According to r2SCAN+rVV10, altaite (PbTe) (at T = 300 K) has a median heat-carrier MFP of 5.1 nm, a thermal-conductivity-weighted median phonon group velocity of 1.5 km/s and a median heat-carrier lifetime of 3.2 ps.

According to r2SCAN+rVV10, Mg4MnSe5 (I-4) (at T = 300 K) has a median heat-carrier MFP of 180 nm, a thermal-conductivity-weighted median phonon group velocity of 2.5 km/s and a median heat-carrier lifetime of 69 ps.

At the r2SCAN+rVV10 level, KPaAs2 (R-3m) (at T = 300 K) shows a median heat-carrier MFP of 42 nm, a thermal-conductivity-weighted median phonon group velocity of 1.9 km/s and a median heat-carrier lifetime of 21 ps.

At the r2SCAN+U level, CrSnF4 (C2/c) (at T = 300 K) shows a median heat-carrier MFP of 7.1 nm, a thermal-conductivity-weighted median phonon group velocity of 2.0 km/s and a median heat-carrier lifetime of 3.2 ps.

At the r2SCAN+rVV10 level, CuAlSnSe4 (I-4) (at T = 600 K) shows a median heat-carrier MFP of 45 nm, a thermal-conductivity-weighted median phonon group velocity of 2.0 km/s and a median heat-carrier lifetime of 21 ps.

At the r2SCAN level, tetragonal Tm2Ge2O7 (at T = 300 K) shows a median heat-carrier MFP of 51 nm, a thermal-conductivity-weighted median phonon group velocity of 2.6 km/s and a median heat-carrier lifetime of 15 ps.

At the r2SCAN level, Li2BaSiO4 (P6_3cm) (at T = 300 K) shows a median heat-carrier MFP of 6.0 nm, a thermal-conductivity-weighted median phonon group velocity of 1.8 km/s and a median heat-carrier lifetime of 3.3 ps.

At the r2SCAN level, Na4SnS4 (P-42_1c) (at T = 300 K) shows a median heat-carrier MFP of 11 nm, a thermal-conductivity-weighted median phonon group velocity of 2.0 km/s and a median heat-carrier lifetime of 4.7 ps.

According to r2SCAN, CdAl2SeS3 (P1) (at 600 K) has a median heat-carrier MFP of 67 nm, a thermal-conductivity-weighted median phonon group velocity of 2.6 km/s and a median heat-carrier lifetime of 24 ps.

According to r2SCAN, Ir2Al9 (P21/c) (at 300 K) has a median heat-carrier MFP of 25 nm, a thermal-conductivity-weighted median phonon group velocity of 3.4 km/s and a median heat-carrier lifetime of 5.7 ps.

At the r2SCAN level, KZn4Sb3O12 (R3) (at T = 300 K) shows a median heat-carrier MFP of 82 nm, a thermal-conductivity-weighted median phonon group velocity of 3.0 km/s and a median heat-carrier lifetime of 22 ps.

At the r2SCAN level, B2CS (I-42d) (at 600 K) shows a median heat-carrier MFP of 40 nm, a thermal-conductivity-weighted median phonon group velocity of 6.9 km/s and a median heat-carrier lifetime of 5.7 ps.

According to r2SCAN+rVV10, In3AsTe3 (Cm) (at T = 600 K) has a median heat-carrier MFP of 11 nm, a thermal-conductivity-weighted median phonon group velocity of 1.3 km/s and a median heat-carrier lifetime of 8.9 ps.

At the r2SCAN level, BaTa2O6 (P-31m) (at T = 300 K) shows a median heat-carrier MFP of 13 nm, a thermal-conductivity-weighted median phonon group velocity of 2.3 km/s and a median heat-carrier lifetime of 6.4 ps.

According to r2SCAN, SrCaTi2Ge2O10 (P2_1) (at T = 300 K) has a median heat-carrier MFP of 16 nm, a thermal-conductivity-weighted median phonon group velocity of 3.1 km/s and a median heat-carrier lifetime of 4.6 ps.

At the r2SCAN+rVV10 level, Cs2MnSnTe4 (Fddd) (at T = 300 K) shows a median heat-carrier MFP of 5.9 nm, a thermal-conductivity-weighted median phonon group velocity of 1.0 km/s and a median heat-carrier lifetime of 5.8 ps.